Calculated properties

Within hybrid DFT (HSE06), BaAu₂GeS₂Se₂ (#18) (fixed SrAu₂GeS₂Se₂ cell) is found to have a nearest-neighbor distance averaged over all atoms of 2.405 Å and an average Ba-site bond length (6 nearest neighbors) of 3.305 Å.
Within DFT (r2SCAN), CrAl (#129) is found to have an elastic-constant Debye temperature T_D of 675.5 K.
RbAgSiH₆ (#149) was studied in PBEsol+D3(BJ), where its enthalpy of formation equals 0.09 eV atom⁻¹.
MoAl₅ (#182) was studied in r²SCAN-L, where its DOS near E_F (about ±0.4 eV) equals 0.192 states/eV per atom.
Pd₂AuBi₄ (#166) was studied in PBEsol+DMFT, where its largest persistent d-electron local moment in the paramagnet equals 0.007 Bohr magnetons, its maximum short-time (τ = 0) d-shell moment equals 0.690 Bohr magnetons and its mass enhancement factor equals 1.007.
TiBrI2 (Ama2) (+3% uniaxial strain along [010], other dimensions held) was studied in r²SCAN+D3(BJ), where its DOS near E_F (about ±0.2 eV) equals 0.599 states/eV per atom, its DOS spin polarization near E_F equals 99.83 %, its maximum spin magnetic moment on a single atom equals 0.928 Bohr magnetons, its strain energy equals 1.779 meV/atom and its axial stress under uniaxial loading (tensile positive) equals 0.499 GPa.
MgZrPd2 (P63/mmc) was studied in DFT (r2SCAN), where its B_0 equals 129 GPa.
SrNiSb₂O₆ (#146) was studied in PET-OMat-S (machine-learned potential) (remark: without LO-TO splitting), where its highest optical phonon frequency at Γ equals 676 cm-1.